## Ba<sub>24</sub>SbN<sub>7</sub>F<sub>24</sub> (Cm), (110) surface plane
r2SCAN meta-GGA results
γ<sub>surf</sub>: 0.28 J/m2

## BiAlTeO<sub>6</sub> (P-31c), (10-12) surface plane
r2SCAN meta-GGA results
γ<sub>surf</sub>: 0.93 J/m2

## NaSrCaSiO<sub>4</sub>F (P2<sub>1</sub>/c), (10-1) surface plane
r2SCAN meta-GGA results
γ<sub>surf</sub>: 0.80 J/m2

## Ba<sub>4</sub>Zn<sub>4</sub>Ge<sub>19</sub> (R3c), (02-21) surface plane
r2SCAN meta-GGA results
remark: may be polar
γ<sub>surf</sub>: 0.79 J/m2

## Ca<sub>15</sub>Hf<sub>2</sub>Ti<sub>13</sub>Tc<sub>2</sub>O<sub>48</sub> (P1), (011) surface plane
r2SCAN meta-GGA results
γ<sub>surf</sub>: 1.31 J/m2

## Sn<sub>5</sub>O<sub>6</sub> (Cc), (510) surface plane
r2SCAN meta-GGA results
γ<sub>surf</sub>: 0.42 J/m2

## Zr2Rh2N (P-3m1), (01-13) surface
r2SCAN meta-GGA results
γ<sub>surf</sub>: 1.45 J/m2

## BaNd4Os5Si15 (I4), (123) surface
r2SCAN meta-GGA results
γ<sub>surf</sub>: 1.46 J/m2